Computed values

| Compound | System | Method | Remark | Isotropic hyperfine constant a(²⁹Si) [MHz] | ²⁹Si anisotropic hyperfine parameter b (with A∥ = a + 2b) [MHz] |
|---|---|---|---|---|---|
| diamond cubic silicon | B_Si–Cr_i pair, charge 0, spin 5/2, about C3v symmetry, nucleus: Si with 4 Si at 2.34 to 2.46 Å and 1 Cr at 2.48 Å, 2.48 Å from the atom with the most spin, mean of 3 alike | PBEsol on HSE06 geometries | the isotropic part lacks core polarization | 3.78 | -1.12 |